Computed values

Task: estimate the r²SCAN+rVV10 result for a 2-atom Cu cluster on Ru(0001), with a full layer of H in fcc hollows (lowest flat-lying form).
Answer: shortest Cu-Cu internuclear distance in the cluster 2.41 Å, shortest adsorbate–H(surface) distance 1.81 Å, Q_Bader of the cluster 0.55 e, net Hirshfeld spin moment of the cluster 0.0 μ_B and cluster–substrate binding energy excluding the relaxation of the detached cluster (positive = bound) 3.92 eV

Q: What does r²SCAN+rVV10 give for Cu_3 adsorbed on Si(100)-(2×1) with every dimer terminated as NH2–Si–Si–H and all NH2 ends on the same side of the row (lowest flat-lying form) (remark: may include a change of the surface itself; an atom lies within the surface; the flat form may be barely stable, or a saddle)?
A: The shortest Cu-Cu internuclear distance in the cluster is 2.30 Å, the shortest adsorbate–H(surface) distance is 1.84 Å, the Q_Bader of the cluster is 0.44 e, the net Hirshfeld spin moment of the cluster is 0.0 μ_B and the cluster–substrate binding energy excluding the relaxation of the detached cluster (positive = bound) is 4.71 eV.

Q: What does r²SCAN+rVV10 give for Cu_6 supported on non-terminated Ge(100) with a p(2×2) buckled-dimer structure (lowest flat-lying form)?
A: The shortest Cu-Cu internuclear distance in the cluster is 2.39 Å, the shortest adsorbate–Ge(surface) distance is 2.40 Å, the Q_Bader of the cluster is 0.26 e, the net Hirshfeld spin moment of the cluster is 0.0 μ_B and the cluster–substrate binding energy excluding the relaxation of the detached cluster (positive = bound) is 10.19 eV.

Task: estimate the r²SCAN+rVV10 result for a 3-atom Cu cluster on bare Si0.5Ge0.5(100), with buckled dimers (p(2×2)) (lowest heaped or upright form) (remark: may include a change of the surface itself; an atom lies within the surface).
Answer: shortest Cu-Cu internuclear distance in the cluster 2.43 Å, shortest adsorbate–Si(surface) distance 2.26 Å, Q_Bader of the cluster 0.05 e, net Hirshfeld spin moment of the cluster 0.0 μ_B and cluster–substrate binding energy excluding the relaxation of the detached cluster (positive = bound) 6.99 eV

Q: What does r²SCAN+rVV10 give for a 2-atom Cu cluster on monolayer MoSe2 (lowest flat-lying form)?
A: The shortest Cu-Cu internuclear distance in the cluster is 2.30 Å, the shortest adsorbate–Se(surface) distance is 2.38 Å, the Q_Bader of the cluster is 0.36 e, the net Hirshfeld spin moment of the cluster is 0.0 μ_B and the cluster–substrate binding energy excluding the relaxation of the detached cluster (positive = bound) is 1.68 eV.

Task: estimate the r²SCAN+rVV10 result for a supported Cu_3 cluster on 1L HfS2 (1T polytype) (lowest flat-lying form) (remark: the flat form isn't level).
Answer: shortest Cu-Cu internuclear distance in the cluster 2.32 Å, shortest adsorbate–S(surface) distance 2.23 Å, Q_Bader of the cluster 0.77 e, net Hirshfeld spin moment of the cluster 0.0 μ_B and cluster–substrate binding energy excluding the relaxation of the detached cluster (positive = bound) 3.68 eV

Q: What does r²SCAN+rVV10 give for a 4-atom Cu cluster on hydroxylated monoclinic HfO2(-111), with 2.3 terminal OH and 2.3 bridging OH per nm² (lowest flat-lying form)?
A: The shortest Cu-Cu internuclear distance in the cluster is 2.30 Å, the shortest adsorbate–O(surface) distance is 1.94 Å, the Q_Bader of the cluster is 0.22 e, the net Hirshfeld spin moment of the cluster is 0.0 μ_B and the cluster–substrate binding energy excluding the relaxation of the detached cluster (positive = bound) is 4.84 eV.

Task: estimate the r²SCAN+rVV10 result for a cluster of 3 copper atoms on a silanized, (101)-oriented α-cristobalite SiO2 substrate with 2.4 trimethylsilyloxy and 2.4 OH groups per square nanometre (lowest flat-lying form) (remark: may include a change of the surface itself; an atom lies within the surface; the flat form isn't level).
Answer: shortest Cu-Cu internuclear distance in the cluster 2.25 Å, shortest adsorbate–H(surface) distance 1.86 Å, Q_Bader of the cluster 0.13 e, net Hirshfeld spin moment of the cluster 0.7 μ_B and cluster–substrate binding energy excluding the relaxation of the detached cluster (positive = bound) 1.58 eV

Q: What does r²SCAN+rVV10 give for a 4-atom Cu cluster on hydroxylated α-Al2O3(0001), with 15.3 bridging OH per nm² (lowest heaped or upright form)?
A: The shortest Cu-Cu internuclear distance in the cluster is 2.23 Å, the shortest adsorbate–O(surface) distance is 1.93 Å, the Q_Bader of the cluster is 0.00 e, the net Hirshfeld spin moment of the cluster is 0.0 μ_B and the cluster–substrate binding energy excluding the relaxation of the detached cluster (positive = bound) is 2.76 eV.

Q: What does DFT (PBEsol) give for Cu_4 cluster on the clean RuO2(110) surface (lowest flat-lying form) (remark: the slab's magnetism may be an artefact)?
A: The shortest Cu-Cu internuclear distance in the cluster is 2.37 Å, the shortest adsorbate–O(surface) distance is 1.90 Å, the Q_Bader of the cluster is 1.35 e, the net Hirshfeld spin moment of the cluster is 0.0 μ_B and the cluster–substrate binding energy excluding the relaxation of the detached cluster (positive = bound) is 7.31 eV.

Q: What does DFT (PBEsol) give for a 4-atom Cu cluster on Rh(111) (lowest flat-lying form)?
A: The shortest Cu-Cu internuclear distance in the cluster is 2.46 Å, the shortest adsorbate–Rh(surface) distance is 2.46 Å, the Q_Bader of the cluster is 0.42 e, the net Hirshfeld spin moment of the cluster is 0.0 μ_B and the cluster–substrate binding energy excluding the relaxation of the detached cluster (positive = bound) is 8.29 eV.

Q: What does DFT (PBEsol) give for a supported Cu_2 cluster on the θ-TaN(0001) surface with a complete NH layer in the next N positions (lowest heaped or upright form) (remark: an idealized termination)?
A: The shortest Cu-Cu internuclear distance in the cluster is 2.24 Å, the shortest adsorbate–N(surface) distance is 2.06 Å, the Q_Bader of the cluster is 0.11 e, the net Hirshfeld spin moment of the cluster is 0.0 μ_B and the cluster–substrate binding energy excluding the relaxation of the detached cluster (positive = bound) is 1.53 eV.